Simulation summary

Task: estimate the PBE result for ScPb2TaO6 in Amm2.
Answer: hole mass (harmonic mean over directions) 0.551 m_e

Task: estimate the PBEsol result for ZrSiO$_4$ (zirconium silicate) in P$\bar{4}$2$_1$m, tetragonal (at p = 2.5 GPa).
Answer: hole mass (harmonic mean over directions) 2.160 m_e

Task: estimate the PBEsol result for ScSi2NbO8 in I-4m2 (-3.6% biaxial strain in the (110) plane).
Answer: hole mass (harmonic mean over directions) 2.373 m_e, energy relative to the unstrained cell 30.84 meV/atom and mean in-plane stress, positive in tension -13.42 GPa

Q: What does PBE give for ordered Mg$_{0.375}$Zn$_{0.625}$O in P3m1, trigonal (+3% [1$\bar{1}$00] uniaxial strain)?
A: The hole mass (harmonic mean over directions) is 0.859 m_e, the energy relative to the unstrained cell is 4.036 meV/atom and the uniaxial stress, positive in tension is 3.410 GPa.

Q: What does r²SCAN give for K2TaSbO6 in P4/mmm (remark: doubtful)?
A: The hole mass (harmonic mean over directions) is 1.224 m_e.

Q: What does r²SCAN give for an atomically thin sheet of MgI$_2$ (magnesium iodide)?
A: The hole mass (harmonic mean over directions) is 0.641 m_e.

Task: estimate the PW91 result for Cs$_2$TeSe$_2$ in Cmc2$_1$, orthorhombic (-0.8% [010] uniaxial strain).
Answer: hole mass (harmonic mean over directions) 1.632 m_e

Q: What does vdW-DF-cx give for MgZn$_5$O$_6$ in R3, rhombohedral (+2% biaxial (0001) strain at constant perpendicular cell length)?
A: The hole mass (harmonic mean over directions) is 0.565 m_e.

Task: estimate the PBE result for Ba$_2$CaCl$_6$ in I4/mmm, tetragonal.
Answer: hole mass (harmonic mean over directions) 2.098 m_e

Task: estimate the optB88-vdW result for an atomically thin sheet of HfZrSiGeTe$_8$ (uniaxially strained by +2% along a shortest lattice vector).
Answer: hole mass (harmonic mean over directions) 0.384 m_e

Q: What does PBE+D4 give for In$_2$Ga$_2$SSe$_3$ in P3m1, trigonal?
A: The hole mass (harmonic mean over directions) is 0.190 m_e.

Task: estimate the PBE result for Pb$_2$ZrSnO$_6$ in Cm, monoclinic (remark: doubtful).
Answer: hole mass (harmonic mean over directions) 1.776 m_e

Q: What does PBEsol give for Pb$_2$OF$_5$ in C2/m, monoclinic?
A: The hole mass (harmonic mean over directions) is 1.437 m_e.

Q: What does PBE+D3(BJ) give for InGa$_7$Se$_7$S in P3m1, trigonal (-1% [11$\bar{2}$0] uniaxial strain)?
A: The hole mass (harmonic mean over directions) is 0.241 m_e, the energy relative to the unstrained cell is 0.680 meV/atom and the uniaxial stress, positive in tension is -0.842 GPa.

Q: What does PBE+D3(BJ) give for As$_2$STe$_2$ in R3m, rhombohedral (remark: doubtful: the gap is so narrow that the bands may be inverted)?
A: The hole mass (harmonic mean over directions) is 0.043 m_e.

Task: estimate the PBEsol result for ordered Mg$_{0.75}$Cd$_{0.25}$F$_2$ in Cmmm, orthorhombic (+4.5% [100] uniaxial strain, lateral dimensions fixed) (remark: doubtful).
Answer: hole mass (harmonic mean over directions) 1.596 m_e